Simulation summary

1. Sr3Bi2Se6 (R-3m, no. 166), -0.5% uniaxial strain along [1-100]: rVV10 calculated direct gap Eg,dir 0.586 eV
2. MgTl2Te4 (R-3m, no. 166): r2SCAN+D3(BJ) crystal density 6.365 g/cm^3, mean nearest-neighbour distance 2.842 Å, lattice parameter a 4.442 Å, c-axis lattice parameter 43.20 Å, average distance from the Te site to the atoms in its nearest-neighbour shell 2.903 Å
3. Ag2PbBr4 (C2/m, no. 12), +1.5% biaxial strain in the (010) plane, other dimensions held: hybrid DFT (HSE06) (remark: without LO-TO splitting) highest optical phonon frequency at Γ 150 cm⁻¹
4. La3RhAl3Sn2 (P-62m, no. 189): hybrid DFT (HSE06) calculated electronic band gap 0.00 eV